r²SCAN+rVV10 predicts that Sn-doped tetragonal ZrO2 (P42/nmc) with 6.25% of the cation sites substituted (in-plane cell vectors of the polar phase's (111) plane scaled by +2% biaxial strain, own orientation of lowest energy, one special quasi-random Zr30Sn2O64 cell) (remark: the tetragonal cell is distorted, and is tetragonal only on average) has an ECN(Sn) of 5.8, a mean interatomic distance from Sn to its bonded neighbors of 2.063 Å, an ECN(Zr) of 6.3, a mean interatomic distance from Zr to its bonded neighbors of 2.142 Å, an ECN(O) of 3.2 and a mean interatomic distance from O to its bonded neighbors of 2.138 Å.